Within transition-state theory on rev-vdW-DF2//r²SCAN+rVV10, the reaction PH3 → PH2* + H* (opening one of the surface's Si-O bonds) on dried amorphous SiO2, with strained, exposed Si and 1.4 free OH per nm² (1.45 nm² cell, gas at 10 Pa) (remark: this method missed its lab check on sticking probabilities; one patch of a glass that a learned potential made; the slab has a lower form; with estimated vibrations) is found to have a log10 of the rate constant of the reaction from the adsorbed state in s⁻¹ (250 °C) of 1.9.